Crystal	Space group	Case	Functional	Result
AlVAs2I2	Amm2, no. 38	+3% uniaxial strain along [100]	PBE+D3(BJ)	largest Al–ligand distance in the first coordination shell 2.550 Å; average transverse strain -0.012 %
Fe2AlB2	Cmmm, no. 65	+1.6% biaxial strain in the (001) plane	DFT-PBE	largest Al–ligand distance in the first coordination shell 2.317 Å; (001) out-of-plane strain -1.238 %
Sc4Al3N7	Immm, no. 71	+2.4% biaxial strain in the (001) plane	DFT-PBEsol	largest Al–ligand distance in the first coordination shell 2.237 Å; (001) out-of-plane strain -0.917 %
Ga3AlP4	Amm2, no. 38	-	DFT-PBEsol	largest Al–ligand distance in the first coordination shell 2.361 Å
Ga4AlP4As	Imm2, no. 44	-	DFT-PBEsol	largest Al–ligand distance in the first coordination shell 2.428 Å
Al3P2As	C222, no. 21	+0.8% biaxial strain in the (001) plane	DFT-PBEsol	largest Al–ligand distance in the first coordination shell 2.446 Å; (001) out-of-plane strain -0.831 %
In2GaAl2Sb5	Cm, no. 8	-3% biaxial strain in the (001) plane	DFT-r2SCAN	largest Al–ligand distance in the first coordination shell 2.666 Å; (001) out-of-plane strain 2.465 %
Al2TaNbO8	Pnc2	-	DFT-r2SCAN	largest Al–ligand distance in the first coordination shell 1.926 Å
Al2Se2ClBr	Pmm2, no. 25	+2.4% biaxial strain in the (001) plane	PBE+D3(BJ)	largest Al–ligand distance in the first coordination shell 2.654 Å; (001) out-of-plane strain -1.358 %
AlTaO4	C2/m	+1.5% uniaxial strain along [010]	DFT-PBE	largest Al–ligand distance in the first coordination shell 1.991 Å; average transverse strain -0.374 %
Ga2Al2P3As	Amm2, no. 38	+1.2% uniaxial strain along [010]	DFT-PBE	largest Al–ligand distance in the first coordination shell 2.440 Å; average transverse strain -0.281 %
Al4Te2SeS	Pm, no. 6	+0.5% biaxial strain in the (100) plane	DFT-PBE	largest Al–ligand distance in the first coordination shell 2.685 Å; (100) out-of-plane strain -0.593 %
Ir2NiCuAl4	Cmmm	-	DFT-PBEsol	largest Al–ligand distance in the first coordination shell 3.059 Å
Al2PAs	Pmn21, no. 31	+1.6% biaxial strain in the (001) plane	DFT-PBEsol	largest Al–ligand distance in the first coordination shell 2.478 Å; (001) out-of-plane strain -0.798 %
CoAl	Pmm2, no. 25	-0.75% uniaxial strain along [001]	DFT-PBE	largest Al–ligand distance in the first coordination shell 3.093 Å
GaAl2N3	Cm	+2% uniaxial strain along [100]	DFT-PBE	largest Al–ligand distance in the first coordination shell 1.939 Å; average transverse strain -0.466 %